Al2HfZn3 (space group P4/mmm, tetragonal)
functional: DFT-LDA
density of states within about 0.2 eV of the Fermi level: 0.379 states/eV per atom

Ta4NbW (space group C2/m, monoclinic), -0.8% biaxial strain parallel to (010)
functional: r²SCAN+D3(BJ)
density of states within about 0.2 eV of the Fermi level: 1.073 states/eV per atom
energy relative to the unstrained cell: 2.231 meV/atom
mean in-plane stress, positive in tension: -2.551 GPa